Computed values

crystal & symmetry & theory & calculated band gap E_g [eV] \\
\hline
ZrNpBa2O6 & C2/m & HSE06 & 3.74 \\